Calculated properties

scandium niobium carbide (Sc2NbC2) [No. 15] by DFT-r2SCAN -> ΔE_f -0.7 eV/atom
iron niobium germanide (Fe2NbGe) [No. 225] by DFT-r2SCAN -> fractional change in magnetic moment per fractional change in volume 2.36, bulk modulus 174 GPa
barium lanthanum nickel phosphide (BaLaNi2P2) [No. 164] by DFT-r2SCAN -> partial DOS of Ba 5d states at E_F per eV and Ba atom 0.18, partial DOS of La 5d states at E_F per eV and La atom 0.27, partial DOS of La 4f states at E_F per eV and La atom 0.047, partial DOS of Ni 3d states at E_F per eV and Ni atom 0.45, partial DOS of P 3p states at E_F per eV and P atom 0.26
La2Pd3AlGe4 [P-4m2] by DFT-r2SCAN -> size of the Al NMR quadrupolar coupling C_Q 4.74 MHz, highest Al NQR frequency 1.42 MHz
Ba2Ta15O32 [R-3] by DFT-r2SCAN -> average QTAIM atomic volume of Ba 24.5 Å³, average QTAIM atomic volume of Ta 10.3 Å³, average QTAIM atomic volume of O 13.2 Å³
LaSn2Ge [P4/mmm] by DFT-r2SCAN -> Sn 5p electron count per atom (filled states) 2.3, centre of gravity of the occupied Sn 5p states with respect to the Fermi energy -2.86 eV, Ge 4s electron count per atom (filled states) 1.6, centre of gravity of the occupied Ge 4s states with respect to the Fermi energy -7.97 eV, Ge 4p electron count per atom (filled states) 2.5, centre of gravity of the occupied Ge 4p states with respect to the Fermi energy -2.40 eV
strontium cerium palladium antimonide (SrCePd2Sb2) [No. 164] by r2SCAN+rVV10 -> shortest Pd–Sb bond length 2.63 angstrom, shortest Ce–Pd bond length 3.30 angstrom, shortest Sr–Sb bond length 3.45 angstrom
Er-Tl compound ErTl [No. 221] by DFT-r2SCAN -> net moment of the non-4f electrons 0.00 μB per formula unit
C3H3Br2Cu2N3 [P63mc] by r2SCAN+rVV10 -> density of states effective mass for electrons 15 m_e, N_c at 300 K 1.4e+21 per cm³, energy separation to the next conduction band 0.00 eV, hole effective mass m_p* 8.3 m_e, valence band DOS mass 8.7 m_e, effective density of states at the valence band edge at 300 K 6.5e+20 per cm³
Sc6Zn2CO [No. 225] by DFT-r2SCAN -> interband contribution to ε_2 at 3 eV 9.4, interband contribution to ε_2 at 5 eV 7.4
NaGeO(AsO4) [No. 15] by DFT-r2SCAN -> mean Bader effective charge Q_B of Na 0.89 e, mean Bader effective charge Q_B of Ge 2.61 e, mean Bader effective charge Q_B of As 2.85 e, mean Bader effective charge Q_B of O -1.27 e
TbAsSe [Pnma] by DFT-HSE06 (remark: 4f levels left out) -> calculated E_g 0.0 eV